[RPBE] AuW (space group Pm-3m): N(E) within ~0.4 eV of EF = 1.189 states/eV per atom, mixing energy relative to Au and W in the Im-3m structure = 819.8 meV atom⁻¹
[PBE+D3(BJ)] Al2GaP3 (space group Imm2), (010) slab, t_film = 5.8 Å: electron affinity (EA) = 4.99 eV
[optB86b-vdW] monoclinic zirconia, (010) slab, t_film = 10.4 Å: ionization potential (IP) = 3.70 eV
[GFN1-xTB (tight binding)] Ti8Al2C3N3 (space group P3m1) (remark: doubtful: the cell isn't fully relaxed): volume = 10.7 Å3/atom
[DFT (PBEsol)] zinc-blende mercury telluride, neutral vacant Te site, 32-atom supercell, Te-rich conditions (remark: doubtful): energy of formation = 2.40 eV
[DFT (PBEsol)] ZnCoRuGe (space group F-43m), (110) slab, t_film = 6.2 Å: mean nearest-neighbor separation = 2.466 Å, film thickness measured between the outermost atomic centers = 4.621 Å, minimum distance between any two atoms = 2.398 Å
[DFT (LDA)] Sb2SeTe2 (space group R3m), isolated sheet, 3-layer stack (remark: doubtful): ionization potential (IP) = 4.53 eV
[DFT (r2SCAN)] γ-triphosphorus pentanitride (space group Imm2), (100) slab, t_film = 3.9 Å: electron affinity (EA) = 4.99 eV
[DFT (PBE)] In3NAs2 (space group P3m1), (11-20) slab, t_film = 6.0 Å: electron affinity (EA) = 4.46 eV
[DFT (PBE)] beta-lead fluoride, (111) slab, t_film = 3.5 Å: surface formation energy = 0.29 J/m2
[DFT (r2SCAN)] Ge3Si5 (space group Pm): lattice parameter a = 5.518 Å, unit-cell edge length b = 3.902 Å, lattice parameter c = 7.800 Å
[DFT (PBE)] PtTiSi2, film with its surfaces parallel to the (010) planes, thickness: approx. 9 Å, indexing: ordered cell: work function Φ = 4.76 eV
[DFT (LDA)] Ti2ZrPb3O9 (space group P4mm), neutral vacant Ti site (site 2 of 2), pure-element reservoirs, 30-atom supercell (remark: doubtful: it includes the strain energy of another functional's geometry): energy of formation = 12.21 eV
[DFT (PBE)] naquite (iron monosilicide), (001) slab, t_film = 11.2 Å (remark: doubtful): surface formation energy = 2.35 J/m2
[DFT (LDA)] Al4GaAs5 (space group Imm2), (100) slab, t_film = 6.0 Å (remark: doubtful: it includes the strain energy of another functional's geometry): surface formation energy = 0.94 J/m2
[DFT (LDA)] HgCdSTe (space group R3m), (11-20) slab, t_film = 8.7 Å (remark: doubtful: it includes the strain energy of another functional's geometry): surface formation energy = 0.32 J/m2